Computed values

[PBE] CuGaTi2O6 (R3): lowest optical phonon at the zone centre (negative if imaginary) = 61.60 cm⁻¹
[WC] cubic BaMoO3, under 10 GPa: density of states within about 0.2 eV of the Fermi level = 0.360 states/eV per atom
[revPBE] In3GaP4 (Cmmm): density of states within about 0.2 eV of the Fermi level = 0.517 states/eV per atom
[rev-vdW-DF2] MoSn3S8 (R-3m) (remark: doubtful: differences from other cells or methods may come from unequal k-meshes, smearings or other settings): density of states within about 0.4 eV of the Fermi level = 0.417 states/eV per atom, spin polarisation near the Fermi level = 26.35 %, largest spin moment on one atom = 1.048 μB
[SevenNet-l3i5+D3(BJ) (machine-learned potential)] ScInN2 (P4/mmm): elastic constant C44 = 93.09 GPa
[RPBE] nickel (Fm-3m): net magnetic moment = 0.66 μB/atom; vs experimental value: saturation moment per atom = 0.61 μB (fcc)
[PET-OMat-S (machine-learned potential)] GeC5 (P3m1), +2.4% biaxial strain parallel to (0001), zero out-of-plane strain: energy relative to the unstrained cell = 16.76 meV/atom, mean in-plane stress, positive in tension = 13.56 GPa
[rev-vdW-DF2] Ca2SnPI3 (P4/mmm): volume = 33.5 Å³/atom